Computed values

formula	space group	system	method	result
rhombohedral Co3GaAl3	R-3m, no. 166	neutral antisite Al on the Ga sublattice (Al_{Ga}), 28-atom simulation cell	optB88-vdW	average DOS within approximately ±0.4 eV of the Fermi level 0.531 states/eV per atom; electron spin polarization in an energy window around EF 8.91 %; net spin magnetic moment per cell 2.607 μB; highest spin moment of any atom 0.232 μB
TaNbMo2P4	P3m1	-	MS0	average DOS within approximately ±0.4 eV of the Fermi level 0.377 states/eV per atom
trigonal ordered Sn0.375Si0.625	P3m1, no. 156	neutral Sn vacancy (V_{Sn}) (next to 1 Si and 3 Sn), 32-atom simulation cell	DFT (LDA)	average DOS within approximately ±0.4 eV of the Fermi level 0.245 states/eV per atom
Nb9Mo7	Pm-3m	Zr substituting for Nb (next to 8 Nb), 1 in 18	DFT-PBEsol	average DOS within approximately ±0.4 eV of the Fermi level 0.798 states/eV per atom
δ′-niobium nitride	P6_3/mmc, no. 194	substitutional As impurity at the Nb site (As_{Nb}), substitution level 1/24	rev-vdW-DF2	average DOS within approximately ±0.4 eV of the Fermi level 0.224 states/eV per atom
Y2FePt3Ge4	P-4m2	-	HSE12s	average DOS within approximately ±0.4 eV of the Fermi level 0.344 states/eV per atom
rhombohedral Hf2CoNiSi2	R3m, no. 160	neutral antisite Ni on the Si sublattice (Ni_{Si}) (next to 3 Co and 1 Ni), 24-atom simulation cell	r2SCAN+rVV10	average DOS within approximately ±0.4 eV of the Fermi level 0.570 states/eV per atom; electron spin polarization in an energy window around EF -13.58 %; net spin magnetic moment per cell 2.557 μB; highest spin moment of any atom 0.880 μB
Sr2Cu	Pnma	-	hybrid DFT (HSE06)	average DOS within approximately ±0.4 eV of the Fermi level 0.696 states/eV per atom